sapphire (Al2O3), Ir on the Al site, charge -2, spin 1, about C3 symmetry, nucleus: Al with 6 O at 1.91 to 1.93 Å, 2.7 Å from the atom with the most spin | DFT-HSE06 (remark: this charge is never the stable one; the isotropic part lacks core polarization) | isotropic hyperfine parameter a for ²⁷Al: -3.24 MHz | ²⁷Al dipolar hyperfine coupling b (A_∥ = a_iso + 2b): 0.69 MHz
ZB GaAs, defect pair of Si on the As site and Si on the As site, global-minimum configuration found for each charge state | DFT-r2SCAN | relaxation volume of the defect with charge -1, electron chemical potential at the VBM: -2.1 Å3 | defect relaxation volume in charge state -1 at E_F = E_CBM: -19.8 Å3 | min. slope of formation energy vs. (001) biaxial tensile strain across orientational variants of the defect, q = -1, E_F = VBM: -4 meV/% | upper bound over defect orientations of the formation energy change per unit tensile biaxial strain in the (001) plane, charge -1, Fermi level at VBM: 41 meV/% | lowest slope of formation energy vs. tensile strain among defect orientations, uniaxial stress along [110], charge -1, Fermi level at the valence band maximum: -14 meV/% | formation energy change per unit tensile strain under [110] uniaxial stress, highest value over orientations, q = -1, E_F at the valence band maximum: 55 meV/%
heavily beryllium-doped 3C-SiC (F-43m, doping concentration 3.0×10²¹ cm⁻³, 6.25% Si-site substitution), periodic dopant array, charge state q = 0, cell fixed to the undoped r2SCAN lattice, local symmetry -43m, no SOC | DFT-r2SCAN (remark: not checked against measurements; another form is close in energy, and other methods may prefer it) | Be character of the CBM: 1.1 % | CBM spin splitting (minority − majority): 0.004 eV
interstitial H near the interface of SiO2 on Si0.75Ge0.25(110) strained to Si, 0.2-Å depth in Si0.75Ge0.25 relative to interface 1, 1 Si first neighbours at q = +1 versus 1 at q = -1 | DFT-HSE06 (remark: one site in one model; a metastable level; its rebonding leaves an atom further out short of a bond; its depth differs with its charge; this method missed its lab check) | (0/-1) charge transition level above the VBM of Si0.75Ge0.25: 0.31 eV | energy from the 0/-1 defect transition level up to the Si0.75Ge0.25 CBM: 0.59 eV | (0/-1) charge transition level above the VBM of amorphous SiO2: 4.12 eV | depth of the (0/-1) defect level below the conduction band edge of amorphous SiO2: 3.35 eV
C in Fd-3m, Au on C's site, net spin 1 μB at charge +2 and 2 μB at charge +1 | DD-r²SCAN (remark: the spin is unsure; such values missed their lab check) | PL band width W(0 K) for electron capture by the +2 state: 0.17 eV | free-to-bound emission linewidth at 0 K (hole capture in charge state +1): 0.19 eV
Mo(110) surface with a 1/2 ML (2×1) oxygen overlayer in threefold sites, Hf atom (bonded to 10 C and 2 Cl, and to O of the surface) of intact adsorbed HfCp2Cl2, adsorbed at an areal density of 0.89/nm² | PBEsol ΔSCF on r²SCAN+rVV10 geometries (remark: its lab check passed, but had no case like this; its calibration, in a metal, may not carry over; less sure for a transition metal in a compound) | Hf 4f7/2 binding energy (referenced to the Fermi level, calibrated to one measured line): 16.52 eV
Zr→Al substitution (Zr in place of Al) at the Σ3 (111)[1-10] symmetric tilt GB in CsCl-structure RhAl, 1 solute atom per 0.61 nm² | RPBE (remark: not checked against measurements) | minimum segregation energy over all sites, relative to a substitutional site in bulk RhAl (negative if bound): -0.28 eV
near-interface V_O, amorphous Al2O3 on 1L MoS2, interface 2, depth 3.8 Å into a-Al2O3, 3 aluminum neighbors | HSE06+D3(BJ) (remark: one site in one model) | net magnetic moment (spin only) in charge state +1: 1 Bohr magnetons | R_min(Al-Al) across the vacancy (charge +1): 3.23 Å | Hirshfeld spin population of the most spin-polarized atom, Al, charge state +1: 0.44 Bohr magnetons
bare tetragonal SrTiO3(001), TiO2-ended, ordered monolayer of the carboxylic acid C9H18O2 (R-COOH → RCOO* + H*, R = octyl, H* on a surface anion), 4.95 molecules per nm², 3 per cell | BEEF-vdW on rev-vdW-DF2 geometries (remark: this kind of calculation missed its lab check; such changes were mostly too negative) | WF shift vs. uncoated substrate (flat-band vacuum-level step): -0.66 eV
gas-phase protolysis transition state [WF6···CH3C(O)OH]‡ leading to W(CH3C(O)O)F5 + HF, singlet PES | ωB97X-V | magnitude of the imaginary vibrational frequency: 104 cm⁻¹ | Hirshfeld group charge Q of the atoms originating from the first reactant: -0.13 e
amorphous In-Ga oxide (In:Ga = 1:5), O atom (neighbours Ga at 1.85 Å (which has 4 O), Ga at 1.97 Å (5 O), In at 2.07 Å (4 O)), defect-free, quenched sample 7, 1 eV broadening, energy scale calibrated to ZnO's measured peak | r²SCAN with half a core hole (remark: not checked against measurements; a learned potential made the glass) | O K-edge XANES peak height (absolute cross section, peak 1 of 2): 1.16 Mb | X-ray absorption cross-section σ at the 2nd of 2 O K-edge peaks: 0.97 Mb
gaseous TiCl(NH3), name: amminechlorotitanium | binary-encounter-Bethe (BEB) theory on G0W0 levels//ωB97X-D3(BJ) (remark: not checked against measurements; a ground state's spin is unsure) | total electron-impact ionization cross section at 8 eV: 0.766 Å² | total electron-impact ionization cross section at 10 eV: 1.48 Å² | total electron-impact ionization cross section at 12 eV: 2.87 Å² | total electron-impact ionization cross section at 15 eV: 4.83 Å² | total electron-impact ionization cross section at 20 eV: 7.36 Å² | total electron-impact ionization cross section at 30 eV: 10.6 Å²
amorphous multicomponent oxide with In, Ga and Zn cations in a mole ratio of 2:3:1, O atom (bonded to 1 In and 2 Ga; 3.48 Å from the defect) at interstitial H (charge +1; as a hydroxyl; nearest metals In at 2.5 Å, In at 2.6 Å, In at 2.8 Å, In at 2.9 Å and Ga at 3.1 Å) | LAK on r²SCAN geometries (remark: such values missed their lab check; a learned potential made the glass) | ¹⁷O QCC (C_Q): 5.18 MHz
BAs in F-43m, B-site Si in the core of the 30° B-core Shockley partial, Burgers vector 1/6⟨112⟩, line along ⟨110⟩, glide plane (111), core structure: glide set, with its core atoms paired along the line, one defect per 13.5 Å of line | DFT-r2SCAN (remark: this method missed its lab check in Si; includes the potential of a charged line, which depends on the cell) | E_b to the dislocation (E_b > 0 attractive), E_F − E_VBM = 0.11 eV: 0.97 eV | E_b to the dislocation (E_b > 0 attractive), E_F − E_VBM = 0.7 eV: 0.97 eV
polar orthorhombic (Pca21) Hf0.75Zr0.25O2 with Sc on 6.25% of the cation sites and compensating vacancies on 1.56% of the O sites, stress-free, one quasi-random Hf23Zr7Sc2O63 cell, uniform polarization reversal through the tetragonal structure | r²SCAN+rVV10 | average displacement of the anions with respect to the cations: 0.544 Å | Z* of an anion averaged over its travel: -1.95 e
the reactant complex of the gas-phase ligand exchange NbH2Cl3 + AlH3 → NbH3Cl2 + AlH2Cl, singlet | r²SCAN-D4//ωB97X-D3(BJ) (remark: not checked against measurements) | enthalpy change from the free reactants at 298 K: -143.8 kJ mol⁻¹
Ti on the Sc site at the Σ3 (112)[1-10] symmetric tilt GB in L1_2 Al3Sc, solute concentration per unit boundary area: 0.61 nm⁻² | DFT-r2SCAN (remark: not checked against measurements) | ΔE_seg, most stable site, referenced to the like site in bulk Al3Sc (negative for binding): -0.45 eV
amorphous multicomponent oxide with In, Ga and Zn cations in a mole ratio of 1:1:2, In atom (bonded to 5 O; 3.92 Å from the defect) at interstitial H (charge -1; as a hydroxyl; nearest metals Zn at 2.5 Å, Zn at 2.6 Å, Ga at 2.7 Å, In at 2.9 Å and Zn at 3.0 Å) | HSE06 on r²SCAN geometries (remark: such values missed their lab check, which had only other elements; a learned potential made the glass; metals trap two of the electrons, and in HSE06 such forms are almost never as stable as charge +1; includes a lasting rearrangement of the glass; the sign means little, as η is near 1) | QCC C_Q for In-115: -310 MHz
polar Pca2₁ ZrO2 with cation-site fractions of 3.12% Zn and 3.12% W, zero stress, single Zr30ZnWO64 SQS cell, homogeneous polarization switching with polar and spacer layers interchanged | r²SCAN+rVV10 | average displacement of the anions with respect to the cations: 0.560 Å | Z* of an anion averaged over its travel: -1.98 e
a-GaZnO (Ga:Zn = 2:1), O atom (bonded to 2 Ga and 1 Zn; 3.05 Å from the defect) at an O vacancy holding one H (charge +1; as H on metal; the missing O was bonded to 2 Ga and 2 Zn; nearest metals Zn at 1.9 Å, Ga at 1.9 Å, Zn at 2.4 Å, Ga at 2.4 Å and Zn at 3.4 Å) | DFT-r2SCAN (remark: not checked against measurements; a learned potential made the glass; without the cell's charged background, about 0.2 eV higher per unit of positive charge; with the core hole its sign may differ) | O 1s BE shift (initial state only) vs. mean O BE of the defect-free film: -0.15 eV | change in the atom's initial-state O 1s binding energy on introducing the defect: 0.29 eV
Si4O5N2 in non-crystalline form, reaction Si-N + HCl → Si-Cl + H-N of one molecule with one Si-N bond, before the molecule approaches to attack Si with 4 N neighbours, at one 1.62 Å bond chosen for a low-lying transition state, the departing N joined to 2 Si at 142° to the bond | r²SCAN+rVV10 (remark: a learned potential made the glass) | Bader charge on the attacked Si atom: 3.09 e | q_Bader(leaving N): -2.23 e
initially bare α-quartz SiO2(0001), closed by siloxane bridges, after replacing 4.9 O per nm² by S, reaction O(surface) + H2S(g) → S(surface) + H2O(g), 1.44 nm² cell | r²SCAN+rVV10 (remark: not checked against measurements) | cumulative average reaction energy up to this coverage, starting from zero: 1.35 eV | mean energy of reaction for raising the coverage from 3.5 per nm² to this value: 1.16 eV
bixbyite In2O3 in Ia-3, C on O's site next to Ti on In's site, charge +1, on the In site with 6 O at 2.13 to 2.23 Å, atom: Ti with 1 C at 1.94 Å and 5 O at 2.00 to 2.10 Å, part of the defect | r²SCAN ΔSCF (remark: such values missed their lab check, which had only other elements) | initial-state term of ΔE_B(Ti 2p) (reference: Ti on the In site, defect charge +1): -1.47 eV
Al2O3 on InGaZnO4 (both amorphous), added Cl atom (bonded to 1 Al at 2.18 Å and 1 In at 2.58 Å with an angle of 108°; 2.1 Å into the amorphous Al2O3 from the interface) at an O vacancy with added Cl (charge +1; 2.1 Å into the amorphous Al2O3 from the interface) in a stack | HSE06 ΔSCF (remark: atoms' shifts narrowly missed their lab check; one small model of the interface; includes a wider rearrangement of the stack) | core-level Cl 2p3/2 binding energy (on a scale that puts the mean O 1s line of the amorphous Al2O3 at 531 eV, calibrated to one measured line of each element): 199.90 eV
transition structure for the gas-phase insertion reaction between RhH(CO)4 and GeH2 to give Rh(GeH3)(CO)4, singlet PES | ωB97X-D3(BJ) | magnitude of the imaginary vibrational frequency: 759 cm⁻¹ | internuclear distance R(C–Ge) of the additional bond between the two reactant fragments: 2.80 Å | Mayer bond order (MBO) of the additional C–Ge bond linking the reactants: 0.18 | Hirshfeld group charge Q of the atoms originating from the first reactant: 0.03 e
c-BN, K on the B site | DD-RSH-CAM | r_min(K–N), charge state q = +2: 2.02 Å | off-centre displacement of the K atom at charge +2: 0.01 Å | r_min(K–N), charge state q = +1: 1.97 Å | off-centre displacement of the K atom at charge +1: 0.24 Å | r_min(K–N), charge state q = 0: 1.93 Å | off-centre displacement of the K atom at charge 0: 0.33 Å
Ru in P63/mmc, cleavage fracture on a (0001) plane decorated with Ir_Ru substitutional defects, Ir areal density 3.95 nm⁻², i.e. 1 per 4 in-plane primitive cells, uncharged cell, interlayer spacing 2.13 Å at the cut | PBEsol on rescaled r²SCAN geometries (remark: not checked against measurements) | relaxed work of separation W_sep (both surfaces combined): 5.99 J m-2
wurtzite AlN in P63mc, defect pair of Zr on the Al site and Ga on the Al site, in the q = +1 charge state | DFT-r2SCAN | atoms-in-molecules (AIM) charge of one nitrogen atom 4.3 Å from the defect's center: -2.41 e | average net Bader charge of 4 aluminum atoms at a distance of 4.5 Å from the defect centre: 2.42 e
rhombohedral LaAlO3, Si at an interstitial site | DFT-HSE06 | r_min(Si–O), charge state q = +4: 1.58 Å | r_min(Si–O), charge state q = +2: 1.78 Å | r_min(Si–O), charge state q = +1: 1.85 Å | r_min(Si–O), charge state q = 0: 1.88 Å
NiSi2 in Fm-3m, Fe on the Si site | optB86b-vdW on r²SCAN geometries (remark: not checked against measurements) | defect formation energy of dissolved Fe, chemical potentials fixed by bulk Fe and bulk Si: 0.21 eV
gaseous NiMe2(cod), name: (1,5-cyclooctadiene)dimethylnickel | G0W0@ωB97X-D3(BJ)//ωB97X-D3(BJ) (remark: not checked against measurements) | E_B of occupied level 1 (numbered from the HOMO, degenerate levels grouped): 7.3 eV | E_B of occupied level 2 (numbered from the HOMO, degenerate levels grouped): 7.4 eV | E_B of occupied level 3 (numbered from the HOMO, degenerate levels grouped): 7.8 eV | E_B of occupied level 4 (numbered from the HOMO, degenerate levels grouped): 8.0 eV | E_B of occupied level 5 (numbered from the HOMO, degenerate levels grouped): 8.2 eV | E_B of occupied level 6 (numbered from the HOMO, degenerate levels grouped): 8.5 eV
anatase TiO2 in I41/amd, Sc on the Ti site, overall spin moment 0 μB when the defect charge is +1, 1 μB when it is 0 | DFT-r2SCAN (remark: the same atoms are lower as another defect; the spin is unsure; may be a broken-symmetry spin state; the host also self-traps holes; such energies were too low in their lab check) | E_abs for hole photoemission to the valence band from q = +1 (vertical): 1.01 eV